First-principles data

Calculations on the reaction Co(iPr-amd)2 → C16H33CoN4* + H* (by C-H scission; Co(iPr-amd)2 = bis(N,N'-diisopropylacetamidinato)cobalt) on clean ruthenium (0001) surface (1.57 nm² slab cell, gas phase at 10 Pa) with transition-state theory on rev-vdW-DF2//r2SCAN+rVV10 (remark: this method missed its lab check on sticking probabilities; the adsorbed molecule has a nearly broken bond) yield a Arrhenius activation energy of the reaction from the adsorbed state (250 °C) of 0.32 eV and a log10 of the rate constant of the reaction from the adsorbed state in s⁻¹ (250 °C) of 9.9.

With transition-state theory on rev-vdW-DF2//r2SCAN+rVV10, we obtain for the reaction Hf(NMe2)4 → HfC8H24N4(H)* (in which the surface's O-H bond parts, with what it took from the surface in brackets; Hf(NMe2)4 = tetrakis(dimethylamido)hafnium) at a full inhibitor layer of p-toluidine (bound by toluidine + OH* → C7H8N* + H2O; 4.2 per nm²) on amorphous HfO2 with 6.7 OH per nm² (1.19 nm² cell, gas at 10 Pa) (remark: not checked against measurements; a higher saddle may lie on the way; one patch of a glass that a learned potential made; with estimated vibrations) a Arrhenius activation energy of the reaction from the adsorbed state (250 °C) of 3.14 eV, a log10 of the rate constant of the reaction from the adsorbed state in s⁻¹ (250 °C) of -20.3 and a log10 of the forward rate per site in s⁻¹, ignoring the reverse reaction (250 °C) of -30.8.

Calculations on the reaction Ru(PhEt)(Et-chd) → Ru(PhEt)* + Et-chd (Ru(PhEt)(Et-chd) = (1-ethyl-1,4-cyclohexadiene)(ethylbenzene)ruthenium) on a-Al2O3 surface covered with fluorine at 7.2 atoms/nm² (1.11 nm² slab cell, gas phase at 10 Pa) with transition-state theory on optB88-vdW//r2SCAN+rVV10 (remark: r2SCAN+rVV10 missed its lab check on sticking probabilities; a higher saddle may lie on the way; a lower path may exist; crowded by its periodic images; one patch of a glass that a learned potential made; the saddle may be that of another motion; the slab has a lower form) yield a Arrhenius activation energy of the reaction from the adsorbed state (250 °C) of 2.09 eV, a log10 of the rate constant of the reaction from the adsorbed state in s⁻¹ (250 °C) of -4.5, a log10 of the reverse rate constant in s⁻¹ (250 °C) of 9.6 and a log10 of the reaction probability per collision (250 °C) of -8.8.

Calculations on the reaction Ru(tmm)(CO)3 → C7H5O3Ru* + H* (by C-H scission; Ru(tmm)(CO)3 = tricarbonyl(trimethylenemethane)ruthenium) on clean copper (100) surface (1.01 nm² slab cell, gas phase at 10 Pa) with transition-state theory on optB88-vdW//r2SCAN+rVV10 (remark: r2SCAN+rVV10 missed its lab check on sticking probabilities; the adsorbed molecule has a nearly broken bond) yield a Arrhenius activation energy of the reaction from the adsorbed state (250 °C) of 1.66 eV and a log10 of the rate constant of the reaction from the adsorbed state in s⁻¹ (250 °C) of -3.3.